crystal	symmetry	system	theory	theoretical band gap [eV]
CoPt2Ni3	Cm	(010) surface, 3.9 Å film	PBEsol+DMFT	0.00
BaSn5Te6	C2/m, No. 12	-	r²SCAN	0.66
Ti2Zn5Si	Pbam, No. 55	-	HSE06	0.00
Ca2AuO2Cl	R-3m, No. 166	-	DD-RSH-CAM	5.09